With LAK ΔSCF on r2SCAN geometries, we obtain for an In atom (with a share of the trapped electrons; neighbours O at 2.15, 2.17, 2.18 and 2.23 Å; nearest metal In at 2.96 Å; 3.28 Å from the defect) at interstitial H (charge -1; as a hydroxyl; nearest metals Ga at 2.4 Å, In at 2.5 Å, In at 2.6 Å, Ga at 3.1 Å and In at 3.2 Å) in amorphous InGaO_x (In/Ga = 1/1) (remark: not checked against measurements; a learned potential made the glass; metals trap two of the electrons, and in HSE06 such forms are almost never as stable as charge +1; includes a lasting rearrangement of the glass; without the cell's charged background, about 0.2 eV higher per unit of positive charge) an In 3d chemical shift in binding energy, referenced to the average of all In sites in the defect-free film of 0.03 eV.
Calculations on MoO2Cl2 adsorbed on a silicon-terminated Mo3Si(110) slab precovered with 7.4 chlorine atoms per nm² (1.35 nm² of surface per periodic cell) with RPBE//rev-vdW-DF2 (remark: the same calculation in rev-vdW-DF2 missed its lab check on clean surfaces; the layer rearranges into a higher form than its reference, and a lower one may exist; it may split as it lands) yield a change in E_ads with respect to the pristine surface (positive = less strongly bound) of 2.72 eV.
With r2SCAN ΔSCF on r2SCAN+rVV10 geometries, we obtain for a C atom (bonded to 3 H and Si; one of 3 alike) of intact adsorbed SiMe3(NMe2) on bare zinc-blende ZnS(110) (coverage 0.82 per nm²) (remark: not checked against measurements) a C 1s CLS (reference: C bonded to 3 H and 1 Si in gaseous TMSDMA) of 0.10 eV, an initial-state contribution to ΔEB(C 1s), referenced to the C site with one Si and 3 H neighbors in (CH3)3SiN(CH3)2(g) of 1.15 eV and a final-state contribution to the C 1s core-level shift relative to C bonded to 3 H and Si in gas-phase SiMe3(NMe2) of -1.05 eV.
Calculations on Au on Dy's site in Dy2O3 [Ia-3] (on the 24d site with 6 O neighbours at a mean 2.28 Å) with DFT-HSE06 (remark: spin-orbit coupling matters here, and is left out; less sure for a partly filled d or f shell; the host's gap may be too narrow) yield a charge-state transition level (0/2−) referenced to the VBM of 2.79 eV and a charge-state transition level (0/2−) under the CBM of 2.68 eV.
With DFT-r2SCAN, we obtain for an Er atom occupying a B lattice site in BN (boron nitride) [F-43m, no. 216] a number of unpaired spins in the +1 charge state (4f electrons not counted) of 1 and a number of unpaired spins in the 0 charge state (4f electrons not counted) of 0.0.
With RPBE, we obtain for a single Mg adatom on the Pd(111) surface (remark: the same calculation in r2SCAN+rVV10 missed its lab check on barriers; the slab's magnetism may be an artefact) a lowest hopping diffusion barrier of 0.077 eV.
With r2SCAN ΔSCF on r2SCAN+rVV10 geometries, we obtain for a C atom (in C12H35HfN4; bonded to 2 H, N and C; one of 4 alike) of reacted Hf(NEtMe)4 (turned into C12H35HfN4 (with H3 from the slab, on O)) on TiN(111) with a complete O monolayer at the would-be N positions and 1/3 ML of H bound to O (adsorbate coverage of 0.62 per nm²) (remark: its lab check passed, but had no case like this; an idealized termination; other products may be lower; the hole is probably overscreened in this small cell) a C 1s core-level binding energy (CLBE, Fermi-level reference, aligned to one measured peak) of 287.33 eV.
With DFT-r2SCAN, we obtain for 3C-SiC (F-43m) with Mn on 3.12% of the Si sites (1.5×10²¹ cm⁻³) (periodic array of neutral dopants, at the undoped r2SCAN lattice, site symmetry -43m) (remark: not checked against measurements) a mean Mn nearest-neighbour bond length of 1.961 Å, a Mn off-center displacement of 0.00 Å, a magnetic moment per dopant atom of 3 μ_B and an average nearest-neighbor distance of the replaced atom in the undoped crystal of 1.887 Å.
Calculations on the N–vacancy complex (NP–VP) in zinc-blende gallium monophosphide [#216] (charge +1, atom: P with 4 Ga at 2.34 to 2.40 Å, 3.8 Å from the defect) with PBEsol ΔSCF on r2SCAN geometries (remark: such values missed their lab check, which had only other elements; one k-point can split like atoms by about 0.3 eV) yield a P 2p core-level shift relative to the perfect crystal of 0.44 eV.
With r2SCAN+rVV10, we obtain for cubic rocksalt (B1) ZnO with lithium and indium substituting 16.7% and 16.7% of the cations, respectively (fully relaxed, single Zn32Li8In8O48 SQS) an effective coordination number (ECN) of Zn of 5.8, a mean bond length around Zn of 2.130 Å, an effective coordination number (ECN) of In of 5.9, a mean bond length around In of 2.160 Å, an effective coordination number (ECN) of Li of 5.6 and a mean bond length around Li of 2.172 Å.
With binary-encounter-Bethe (BEB) theory on G0W0 levels//ωB97X-D3(BJ), we obtain for gaseous SiH3(vinyl) (name: vinylsilane) (remark: not checked against measurements) a total EI cross section (100 eV) of 9.17 Å², a total EI cross section (200 eV) of 6.99 Å², a total EI cross section (500 eV) of 3.97 Å² and a total EI cross section (1000 eV) of 2.37 Å².
With DFT-r2SCAN, we obtain for a Zn atom (bonded to 4 O; 3.48 Å from the defect) at an O vacancy holding one H (charge +1; as H on metal; the missing O was bonded to 2 Ga and 2 Zn; nearest metals Ga at 2.2 Å, Zn at 2.4 Å, Ga at 2.4 Å, Zn at 2.6 Å and Ga at 3.5 Å) in amorphous Ga-Zn oxide (Ga:Zn = 2:1) (remark: such values missed their lab check; a learned potential made the glass) a ⁶⁷Zn quadrupole coupling C_Q (eQV_zz/h) of 29.2 MHz and a quadrupolar asymmetry parameter ηQ of 0.57.
With LAK on r2SCAN geometries, we obtain for a Zn atom (bonded to 6 O at 1.91 to 2.27 Å) in amorphous In-Ga-Zn-O (In:Ga:Zn = 2:1:3) (quenched structure 3, no defects) (remark: such values missed their lab check; a learned potential made the glass) a ⁶⁷Zn quadrupole coupling C_Q (eQV_zz/h) of -26.6 MHz.
With r2SCAN+rVV10, we obtain for the ligand transfer F* + SiCl(CH3)3 → Cl* + SiF(CH3)3, which hands Cl to a top Mg atom (originally bonded to 5 F) on (110) facet of MgF2 (simulation cell with a 1.58 nm² cross-section parallel to the surface) a qTS(Mg) of the reacting atom (Bader) of 1.79 e, a qTS(F) of the reacting atom (Bader) of -0.89 e, a qTS(Si) of the reacting atom (Bader) of 2.90 e and a qTS(Cl) of the reacting atom (Bader) of -0.78 e.
With r2SCAN+rVV10, we obtain for a Ge atom (in C10H28GeO2SbSi2; bonded to 2 O and Sb, and to O of the surface) of the adsorbed product of the step O-Ge(OEt)3* + Sb(SiMe3)3 → O-Ge(OEt)2(Sb(SiMe3)2)* + SiMe3(OEt) (earlier: Ge(OEt)4 binds at O-H and loses OEt as EtOH) on α-cristobalite SiO2(101) with 4.9 Q³ silanols/nm² (adsorbate coverage of 0.61 per nm²) (remark: the product may have lower forms) a Ge–O bond length of 1.80 Å, a Ge–Sb bond length of 2.60 Å, a d(Ge–O_surf) of 1.77 Å and a vertical offset Δz from the highest non-H atom of the pre-adsorption surface of 1.7 Å.
With PBE0-D3(BJ)//ωB97X-D3(BJ), we obtain for the gas-phase dissociative electron attachment e⁻ + In(OH)(Me-amd)2 → In(OH)(Me-amd)⁻ + Me-amd (Me-amd: N,N'-dimethylacetamidinato) (remark: not checked against measurements) a thermodynamic threshold (T = 0 K) of 1.46 eV.
With LAK on r2SCAN geometries, we obtain for a Ga atom (bonded to 5 O; 3.56 Å from the defect) at an O vacancy (charge +2; the missing O was bonded to 3 Ga; nearest metals Ga at 1.7 Å, Ga at 2.1 Å, Ga at 2.8 Å, Ga at 3.1 Å and Ga at 3.6 Å) in Ga2O3 (amorphous) (remark: such values missed their lab check; a learned potential made the glass; includes a lasting rearrangement of the glass) a ⁷¹Ga quadrupole coupling C_Q (eQV_zz/h) of -21.5 MHz.
With PBEsol ΔSCF on r2SCAN+rVV10 geometries, we obtain for a Hf atom (in C6H18HfN3; bonded to 3 N, and to C of the surface) of the adsorbed product of the step C-H* + Hf(NMe2)4 → C-Hf(NMe2)3* + HNMe2 on diamond(111), with one H on each top C atom (adsorbate coverage of 1.14 per nm²) (remark: its lab check passed, but had no case like this; its calibration, in a metal, may not carry over; the product may have lower forms; less sure, as electrons probably drifted into a level that the hole pulls down; less sure for a transition metal in a compound) a Hf 4f7/2 binding energy (referenced to the vacuum level of the adsorbate-free surface, calibrated to one measured line) of 19.70 eV.
Calculations on an O atom (bonded to 1 In and 2 Ga; 3.20 Å from the defect) at an O vacancy (charge +2; the missing O was bonded to 3 Ga; nearest metals Ga at 1.6 Å, Ga at 2.0 Å, Ga at 2.1 Å, In at 2.9 Å and Ga at 3.6 Å) in amorphous InGaO_x (In/Ga = 1/5) with DFT-r2SCAN (remark: not checked against measurements; a learned potential made the glass; without the cell's charged background, about 0.2 eV higher per unit of positive charge; with the core hole its sign may differ) yield an initial-state chemical shift of the O 1s binding energy from its mean in the defect-free film of -0.58 eV and a defect-induced initial-state shift in the O 1s binding energy of the same atom of -0.26 eV.
Calculations on cubic rocksalt (B1) GaN with zinc and germanium substituting 16.7% and 16.7% of the cations, respectively (fully relaxed, single Ga32Zn8Ge8N48 SQS) with r2SCAN+rVV10 yield an effective coordination number (ECN) of Ga of 5.9, a mean bond length around Ga of 2.105 Å, an effective coordination number (ECN) of Ge of 5.9, a mean bond length around Ge of 2.030 Å, an effective coordination number (ECN) of Zn of 5.9 and a mean bond length around Zn of 2.180 Å.
With RPBE at r2SCAN's lattice, we obtain for a vacancy of Ge next to interstitial H in alpha-quartz GeO2 [P3121] (charge -1, C1 symmetry, local vibrational mode: the 3rd highest of 5, mostly of atoms other than the defect's H and O, in a phonon gap) (remark: its lab check passed, but had no case like this) a harmonic mode frequency ω (72-site supercell, Brillouin zone sampled at one point) of 749 cm⁻¹.
Calculations on HfCp(NMe2)3 adsorbed on fluorinated bixbyite Y2O3(111), with 3.1 bridging F per nm² (coverage 0.52 per nm², intact) with r2SCAN+rVV10 yield a shortest bond from adsorbate N to surface Y of 2.70 Å, a shortest bond from adsorbate Hf to surface F of 2.14 Å, a largest change in Hf–N bond distance upon adsorption of 0.149 Å, a largest change in Hf–C bond distance upon adsorption of 0.029 Å and a largest change in C–N bond distance upon adsorption of 0.021 Å.
With ωB97M-V/SMD//B3LYP-D4, we obtain for the first intermediate in the aqueous cleavage of the Si-N bond of Si(NH2)(OH)2-N(SiH3)2 (a cluster model of silicon nitride) by HO2⁻ (keeping its O-O bond) (3 further explicit waters, etchant at 1 mol/L, associative path; at this point: adduct) a Wiberg bond index (WBI) for the Si-N bond to the departing group of 0.66, an IAO atomic charge at the Si centre of 1.77 e and an IAO partial charge of the leaving nitrogen atom of -1.33 e.
With PBEsol on r2SCAN geometries, we obtain for La migration by the vacancy mechanism in W2C [P-31m] (on W's site, paired with a vacancy of W) (remark: not checked against measurements; activation energies built on it missed their lab check) a migration barrier within the (001) plane of 4.50 eV, an upper bound on the 3D migration barrier of 4.81 eV and a highest saddle-point energy for solute jumps, relative to the most stable solute–vacancy pair of 4.16 eV.
Calculations on a bilayer of WSiGeN4 (N-Ge-N-W-N-Si-N from the bottom) on WSi2N4 midway between AbBcBbA BaAcAaB and AbBcBbA CbBaBbC stacking (anion positions in capital letters, lowest plane first, strained to remove the lattice mismatch) with DFT (LDA) (remark: not checked against measurements) yield a stacking energy relative to AbBcBbA BaAcAaB of 32.64 meV per unit cell, an interlayer separation measured between the facing planes of atoms of 3.047 Å and an electrostatic potential difference (vacuum above minus vacuum below) of 543.1 mV.
With DFT-r2SCAN, we obtain for the Y–vacancy complex (YZr–VO) in ordered Hf0.5Zr0.5O2 [#7] (O site, 1 Hf + 2 Zr neighbours at a mean 2.11 Å, net moment 1 μB at charge 0 and 0 μB at charge -1, metastable form at charge -1) (remark: the pair isn't bound at some charges; the host also self-traps holes; such barriers missed their lab check, and real ones can be far lower) a ΔEb for hole capture, q = -1 (classical, from potential energy curves along the configuration coordinate) of 2.47 eV.
With DFT-r2SCAN, we obtain for the Zr–Zr complex (ZrAl–ZrAl) in wurtzite aluminium nitride [#186] (q = -2) (remark: such values missed their lab check) an initial-state N 1s BE shift vs. pristine bulk (one atom, 1.7 Å from defect center) of -1.94 eV, an initial-state N 1s BE shift vs. pristine bulk (one atom, 2.0 Å from defect center) of -1.09 eV, a N 1s binding-energy shift from the defect-free crystal in the initial-state approximation (average of 2 atoms 2.9 Å from the defect center) of -1.52 eV, a N 1s binding-energy shift from the defect-free crystal in the initial-state approximation (average of 2 atoms 3.0 Å from the defect center) of -1.28 eV, an initial-state N 1s BE shift vs. pristine bulk (one atom, 3.7 Å from defect center) of -1.28 eV and an initial-state N 1s BE shift vs. pristine bulk (one atom, 3.9 Å from defect center) of -0.04 eV.
Calculations on hexagonal AlN (P63mc) in which O substitutes for 1.39% of the N (dopant concentration 6.7×10²⁰ cm⁻³) (without spin-orbit coupling, periodic arrangement of neutral dopant atoms, undoped bulk r2SCAN cell dimensions) with LAK on r2SCAN geometries (remark: not checked against measurements) yield a calculated undoped band-gap energy Eg0 of 5.366 eV.
With ωB97M-V/SMD//B3LYP-D4 with no outer waters, we obtain for the aqueous conversion of [Mn(SO4)(OH)(H2O)4]⁻ (distorted octahedral, sextet, ligand bound by 1 sulfuryl O) to [Mn(SO4)(OH)(H2O)2]⁻ (tetrahedral, sextet, ligand bound by 1 sulfuryl O) (balanced by liquid water; ligand, in any protonation state: sulfate) (remark: not checked against measurements) a standard ΔG at 25 °C of 1.4 kJ mol⁻¹.
Calculations on an intermediate of the gas-phase ligand exchange Co(Me-amd)2 + BH3 → CoH(Me-amd) + BH2N(C(CH3)(NCH3))(CH3) (quartet, with both the old and the new bonds; Me-amd: N,N'-dimethylacetamidinate) with PBE0-D3(BJ)//ωB97X-D3(BJ) (remark: not checked against measurements) yield an enthalpy at 298 K with respect to the infinitely separated reactants of -244.7 kJ mol⁻¹.
Calculations on the reaction TiCl4* + SiH3* → TiCl3* + SiH3Cl* on TiSi2(131) (C54) with a mixed Si/Ti termination (axis convention a < b < c) with harmonic transition-state theory on r2SCAN+rVV10//rev-vdW-DF2 (remark: the same calculation in rev-vdW-DF2 missed its lab check on barriers; the saddle has no imaginary mode on a rigid slab; the barrier may be too low, as DFT didn't follow the whole path) yield a common logarithm of the rate constant of the forward reaction in s⁻¹ per site, at 200 °C and unit coverages of -2.4, a common logarithm of the rate constant of the forward reaction in s⁻¹ per site, at 300 °C and unit coverages of 0.3, a common logarithm of the rate constant of the forward reaction in s⁻¹ per site, at 400 °C and unit coverages of 2.2 and a log10 of the reverse rate coefficient in s⁻¹ per surface site at 300 °C, for unit coverages of the reacting species of 1.2.
With DFT-r2SCAN, we obtain for N on O's site near the interface of amorphous HfO2 on amorphous InGa3Zn2O8 (0.6 Å into the amorphous InGa3Zn2O8 from interface 1) (remark: one site in one model; the glass itself may hold the carrier; includes a wider rearrangement of the stack; the same calculation in HSE06 missed its lab check) an E(+3/+2) − EV, with EV of amorphous InGa3Zn2O8 of 1.37 eV.